First-principles data

r2SCAN+rVV10 predicts that benzotriazole adsorbed on amorphous SiO2 with 4.1 OH/nm² (slab cell with a surface area of 1.45 nm²) (remark: one patch of a glass that a learned potential made; the slab has a lower form) has a change in the cell's dipole moment on adsorption (positive if its positive end points outward) of -0.27 e Å, a zero-point correction to the adsorption energy of 0.08 eV and a harmonic entropy of adsorption (250 °C, 1 bar) of -203 J/(mol K).

r2SCAN+rVV10 predicts that butylamine adsorbed on amorphous Si3N4, surface groups: 4.3 NH2/nm² + 4.3 NH/nm² (slab cell with a surface area of 1.16 nm²) (remark: one patch of a glass that a learned potential made; the slab has a lower form) has a change in the cell's dipole moment on adsorption (positive if its positive end points outward) of 0.19 e Å, a zero-point correction to the adsorption energy of 0.11 eV and a harmonic entropy of adsorption (250 °C, 1 bar) of -195 J/(mol K).